Computed values

Compound, Space group, Case, Method, Result
Ag2MoO4, #227, -, r2SCAN+U+rVV10, shear modulus of elasticity 13 GPa; Young's modulus (Y) 38 GPa
hexagonal VB2(10-11) slab, -, slab: large, RPBE, adsorption energy of atomic oxygen at the GGA-RPBE level -1.037 eV
Sm3AlO6, #148, -, r2SCAN, K_0 156 GPa
Ti2Ni3Zn, #194, -, r2SCAN, shear modulus of elasticity 71 GPa; Young's modulus (Y) 187 GPa
Pd9Si2, #62, -, r2SCAN, shear modulus of elasticity 40 GPa; Young's modulus (Y) 112 GPa
chalcopyrite CuAlS2, I-42d, -, an optimally tuned hybrid (PBE-based), tuned short-range exact-exchange admixture 25.9 %; spread Ω of the Wannier function used in the optimal tuning 3.02 Å²
MgAl2GeN4, #121, -, r2SCAN, effective mass of electrons 0.36 m₀
Ca7PdSn16O32, #8, -, r2SCAN, D_calc 5.45 g/cm^3; decomposition energy ΔE_d (compound minus competing phases) 157 meV atom⁻¹; cohesive energy (E_coh) 4.86 eV atom⁻¹
SnW2O8(010) slab, #13, -, r2SCAN, valence band maximum below the vacuum level 9.25 eV
ZrO2, Pca21, Mo on Zr's site, "r2SCAN, against HSE06's band edges", donor energy level below the bottom of the conduction band 2.76 eV; acceptor ionisation energy (E_A − E_V) 3.94 eV; deepest defect level measured from the nearest band edge 2.73 eV
Ca2Ni2Cu(001) slab, #71, NM calculation, r2SCAN, surface energy per unit area 0.78 J m-2
6H-perovskite Ba3InIr2O9, -, "neutral V_{O} defect, O-rich chemical potentials", r2SCAN, formation enthalpy 3.04 eV
Hg3In2Se6, #146, -, r2SCAN+rVV10, mean atomic volume 28.8 Å³ per atom
Ti8TaV15O56, #146, -, r2SCAN, D_calc 2.95 g/cm^3; decomposition energy ΔE_d (compound minus competing phases) 14 meV atom⁻¹; cohesive energy (E_coh) 6.20 eV atom⁻¹
Ba2PtSb2, #12, -, PBEsol, K_0 44 GPa
InO, I4/mmm, -, HSE06, calculated lowest direct bandgap 1.64 eV
GaAsSe, Pnma, -, vdW-DF3-opt2, calculated band gap E_g 0.99 eV
HfTa3Ga2, Fmm2, -, r2SCAN, lowest antisite pair formation energy -0.07 eV
Pb27CrSn8Te36, #38, -, r2SCAN+rVV10, shear modulus of elasticity 25 GPa; Young's modulus (Y) 61 GPa
kesterite Cu2ZnSiS4, -, -, r2SCAN, shear modulus of elasticity 39 GPa; Young's modulus (Y) 101 GPa
LiBiGe3Te5, #160, -, r2SCAN+rVV10, mean atomic volume 27.9 Å³ per atom
Rb4SrCl6, R-3c, -, r2SCAN+rVV10, mean atomic volume 33.0 Å³ per atom
InVTe2O8, #14, -, r2SCAN+U+rVV10, net spin moment 0.00 Bohr magnetons per atom
Rb2Bi4Se7, #11, -, r2SCAN, formation energy from the elements -0.74 eV atom⁻¹